Simulation summary

crystal, symmetry, case, method, remark, E_surf [J/m^2]
SrCuBiSe3, P21/m, "(010) surface, 8.2 Å film", PET-OMat-S+D3(BJ) (machine-learned potential), -, 0.68
GdCu₂Ge₂ (100) surface, "I4/mmm, tetragonal", t_film = 8.1 Å, HSE06 hybrid DFT, doubtful: it includes the strain energy of another functional's geometry, 1.54
Tl₄InBr₅ (100) surface, "I4/m, tetragonal", t_film = 5.2 Å, DFT-LDA, doubtful: it includes the strain energy of another functional's geometry, 0.19
YNi₂SiP (100) surface, "I4mm, tetragonal", t_film = 5.8 Å, MACE-MPA-0 (machine-learned potential), -, 1.61
PtPdZn₄ (100) surface, "C2/m, monoclinic", t_film = 12.2 Å, PET-MAD-S 1.6 (machine-learned potential), -, 1.12
Ba₂SrMg (110) surface, "P4mm, tetragonal", t_film = 12.0 Å, HSE06 hybrid DFT, doubtful: it includes the strain energy of another functional's geometry, 0.35
Ga2AlP3, C2, "(100) surface, 5.8 Å film", DFT (PBEsol), -, 1.01
ScV₂ (100) surface, "I4/mmm, tetragonal", t_film = 7.9 Å, HSE06 hybrid DFT, doubtful: it includes the strain energy of another functional's geometry, 2.19
Sc₄ZnC₂Bi (112̄0) surface, "P6̄m2, hexagonal", t_film = 5.0 Å, r2SCAN+rVV10, doubtful: it includes the strain energy of another functional's geometry, 1.62
LaPd₄In₂ (101) surface, "I4/mmm, tetragonal", t_film = 8.7 Å, r2SCAN meta-GGA, -, 1.10
Cs2AgFeCl6, Fm-3m, "(110) surface, 14.3 Å film", DFT (PBEsol), not the ground state, 0.20
RuNi2Ga3, P4/mmm, "(101) surface, 8.4 Å film", HISS+SOC, doubtful: it includes the strain energy of another functional's geometry, 2.17
Ru₅Pt₂ (010) surface, "Immm, orthorhombic", t_film = 3.8 Å, r2SCAN meta-GGA, -, 2.85
Rb₂CdCl₂Br₂ (100) surface, "I4/mmm, tetragonal", t_film = 10.4 Å, DFT (PBEsol), -, 0.16
Pb₄S₂SeTe (101̄0) surface, "R3̄m, rhombohedral", t_film = 3.7 Å, DFT (PBEsol), -, 0.48
Mg₅VRh₆ (010) surface, "Cmmm, orthorhombic", t_film = 19.4 Å, PET-MAD-S 1.6 (machine-learned potential), -, 1.65
epsilon-Ag₃Sn (100) surface, "Pmmn, orthorhombic", t_film = 9.6 Å, PET-MAD-S 1.6 (machine-learned potential), -, 0.72
SrHgO₂ (112̄0) surface, "R3̄m, rhombohedral", t_film = 11.5 Å, SevenNet-l3i5 (machine-learned potential), -, 0.46
GaAlCl4, P21/c, "(001) surface, 14.1 Å film", DFT-LDA, doubtful: it includes the strain energy of another functional's geometry, 0.10
In₂HfO₅ (001) surface, "Cmcm, orthorhombic", t_film = 10.7 Å, r2SCAN meta-GGA, -, 1.21
CrRh₈ (110) surface, "I4/mmm, tetragonal", t_film = 11.3 Å, rev-vdW-DF2, doubtful: it includes the strain energy of another functional's geometry, 2.71
LaCoSi₃ (100) surface, "I4mm, tetragonal", t_film = 8.3 Å, PET-OMat-S (machine-learned potential), -, 1.18
Hf₄Pd (110) surface, "I4/mmm, tetragonal", t_film = 9.0 Å, DFT (PBEsol), -, 1.83
Y₃PtAu₂In₃ (101̄0) surface, "P6̄2m, hexagonal", t_film = 6.6 Å, DFT-LDA, doubtful: it includes the strain energy of another functional's geometry, 1.60